Crystal & Space group & System & Method & Result \\
\hline
Mn2S3 & R-3c & -1.5% biaxial strain in the (0001) plane & r2SCAN & net magnetic moment μ 0.00 μB/atom \\
Ti3ZrO8 & P-42m & - & HSE06 & calculated bandgap 4.10 eV \\
Ga$_2$Al$_2$Se$_3$S & P3m1 & under 3 GPa pressure & HSE06@PBE & calculated bandgap 1.44 eV \\
WPt2Se4STe & Cm & - & r2SCAN & V/N 22.2 Å3/atom \\
NbSi & Cmmm & - & r2SCAN & incompressibility 173 GPa \\
La3Zn2Cd4 & C2/m & - & SevenNet-0 (machine-learned potential) & incompressibility 45 GPa \\
Tl$_3$GaAlSb$_5$ & Imm2 & (010) in-plane biaxial strain of -0.8% & r2SCAN & electronic DOS in a window of about ±0.2 eV centered on the Fermi energy 0.037 states/eV per atom; strain energy 1.114 meV atom⁻¹; mean in-plane stress (negative in compression) -0.658 GPa \\
MgPbZn$_4$Te$_6$ & P3m1 & - & GW (G0W0@r²SCAN) & calculated bandgap 1.34 eV \\